Q: What does AM05 give for RbZnSbCl6 in P312?
A: The electron effective mass m* is 1.24 m_e.

Q: What does optPBE-vdW give for Ir2InGa in P4/mmm?
A: The V/N is 15.9 Å³/atom.